First-principles data

Calculations on a Ta dopant on a Nb site in NbWMoS6 in P3m1 (1 in 4) with r2SCAN+D3(BJ)-ATM (remark: doubtful: the cells may differ in a second way, such as a distortion that only some of them made, so their differences needn't come from the stated change) yield an electronic DOS in a window of about ±0.4 eV centered on the Fermi energy of 0.236 states/eV per atom.
Calculations on Ta5Sb4 in I4/m with WC yield an electronic DOS in a window of about ±0.4 eV centered on the Fermi energy of 0.403 states/eV per atom.
Calculations on a neutral Si vacancy (4-fold site) in La2Ni4GeSi3 in P-4m2 (30-atom cell) with r2SCAN+rVV10 yield an electronic DOS in a window of about ±0.4 eV centered on the Fermi energy of 0.658 states/eV per atom.
Calculations on Ag substituting for Nb in NbS in P-3m1 (1 in 18) with HSE03 yield an electronic DOS in a window of about ±0.4 eV centered on the Fermi energy of 0.473 states/eV per atom.
With OFR2, we obtain for a neutral native O interstitial in Ti8C4N3O in R-3m (32-atom cell) an electronic DOS in a window of about ±0.4 eV centered on the Fermi energy of 0.332 states/eV per atom.
With r2SCAN, we obtain for NbPd2 in Immm an electronic DOS in a window of about ±0.4 eV centered on the Fermi energy of 0.602 states/eV per atom.
With r2SCAN, we obtain for an Au dopant on a Rh site (site 1 of 3) in IrRh5Pt4 in P4/mmm (20% Au) an electronic DOS in a window of about ±0.4 eV centered on the Fermi energy of 1.366 states/eV per atom.
Calculations on Sn3Ge6Si in Cm with r2SCAN yield an electronic DOS in a window of about ±0.4 eV centered on the Fermi energy of 0.032 states/eV per atom.
With r2SCAN+SOC, we obtain for a neutral Te vacancy (site 2 of 2) in La4AsTe3 in R-3m (32-atom cell) an electronic DOS in a window of about ±0.4 eV centered on the Fermi energy of 0.591 states/eV per atom.
Calculations on a Cl dopant on a C site in CV2 in P-3m1 (1 in 9) with PBEsol yield an electronic DOS in a window of about ±0.4 eV centered on the Fermi energy of 0.636 states/eV per atom.
With r2SCAN+rVV10, we obtain for a Zn dopant on a Pd site in La2CoPdC in P4/mmm (1 in 6) an electronic DOS in a window of about ±0.4 eV centered on the Fermi energy of 0.513 states/eV per atom.
With HSE06, we obtain for a neutral S interstitial in Cu3PS4 in P-43m (32-atom cell) (remark: doubtful: the run may have ended in a false, metastable or unconverged electronic or spin state) an electronic DOS in a window of about ±0.4 eV centered on the Fermi energy of 0.246 states/eV per atom.
With PBEsol, we obtain for a neutral Ba vacancy in Ba2Au3 in R-3m (35-atom cell) an electronic DOS in a window of about ±0.4 eV centered on the Fermi energy of 0.480 states/eV per atom.
Calculations on Mn5Si in P-62m with r2SCAN yield an electronic DOS in a window of about ±0.4 eV centered on the Fermi energy of 0.957 states/eV per atom.
Calculations on a neutral Al antisite on the Ni site in Ni2ZnAl2 in P4/mbm (30-atom cell) with BLYP yield an electronic DOS in a window of about ±0.4 eV centered on the Fermi energy of 0.259 states/eV per atom.
With BEEF-vdW, we obtain for a Mo dopant on an Y site in YB4 in P4/mbm (1 in 8) an electronic DOS in a window of about ±0.4 eV centered on the Fermi energy of 0.165 states/eV per atom.
With HSE06, we obtain for Ge substituting for Sn in Cu10Sn3 in P63/m (1 in 6) an electronic DOS in a window of about ±0.4 eV centered on the Fermi energy of 0.177 states/eV per atom.
With r2SCAN+SOC, we obtain for a Hf dopant on a Zr site in Ba3Zr2TaO9 in P-3m1 (1 in 4) an electronic DOS in a window of about ±0.4 eV centered on the Fermi energy of 0.187 states/eV per atom.
With rMS-RPBEl, we obtain for TaRu3B in Pm-3m an electronic DOS in a window of about ±0.4 eV centered on the Fermi energy of 0.287 states/eV per atom.
Calculations on a neutral Sr vacancy (4-fold site) in Sr4ZnIn in P4/mmm (24-atom cell) with r2SCAN (remark: doubtful: a label or description may not fit the structure that was computed) yield an electronic DOS in a window of about ±0.4 eV centered on the Fermi energy of 0.776 states/eV per atom.
With rev-vdW-DF2, we obtain for TiNb14Al in P4/mmm an electronic DOS in a window of about ±0.4 eV centered on the Fermi energy of 1.216 states/eV per atom.
With PBEsol, we obtain for a Hf dopant on a Ba site in BaCaAu2 in P4/mmm (1 in 8) an electronic DOS in a window of about ±0.4 eV centered on the Fermi energy of 0.613 states/eV per atom.
Calculations on CaLa2Ag2Al7 in R3m with optB88-vdW yield an electronic DOS in a window of about ±0.4 eV centered on the Fermi energy of 0.440 states/eV per atom.
With LAK, we obtain for S substituting for N (site 3 of 4) in Ta3Nb4C3N4 in P3m1 (8.33% S) an electronic DOS in a window of about ±0.4 eV centered on the Fermi energy of 0.415 states/eV per atom.
Calculations on a neutral Cl vacancy in Ag2RhCl6 in R-3 (36-atom cell) with rVV10 yield an electronic DOS in a window of about ±0.4 eV centered on the Fermi energy of 0.767 states/eV per atom.
With LDA, we obtain for Sc2IrCrO8 in Cmmm an electronic DOS in a window of about ±0.4 eV centered on the Fermi energy of 0.514 states/eV per atom, a spin polarization ratio near the Fermi energy of 18.92 % and a maximum site-projected spin moment of 1.351 μ_B.
Calculations on a Bi dopant on a Cu site (site 2 of 2) in Cu3SbSe4 in I-42m (1 in 24) with r2SCAN yield an electronic DOS in a window of about ±0.4 eV centered on the Fermi energy of 0.363 states/eV per atom.
With v2-sregTM, we obtain for a neutral Bi antisite on the Cu site in Pd9Cu2Bi in P4/mmm (24-atom cell) an electronic DOS in a window of about ±0.4 eV centered on the Fermi energy of 0.775 states/eV per atom.
With r2SCAN, we obtain for a neutral Mg vacancy (site 2 of 5) in Mg12PdIn3 in P4/mmm (32-atom cell) an electronic DOS in a window of about ±0.4 eV centered on the Fermi energy of 0.392 states/eV per atom.
With TM, we obtain for PtPd2In in P4/mmm an electronic DOS in a window of about ±0.4 eV centered on the Fermi energy of 0.776 states/eV per atom.
Calculations on Ti5RuAlC3 in R3m with HSE06 yield an electronic DOS in a window of about ±0.4 eV centered on the Fermi energy of 0.353 states/eV per atom.
With rVV10, we obtain for MoVS3Te in P3m1 an electronic DOS in a window of about ±0.4 eV centered on the Fermi energy of 0.343 states/eV per atom, a spin polarization ratio near the Fermi energy of -32.39 % and a maximum site-projected spin moment of 0.801 μ_B.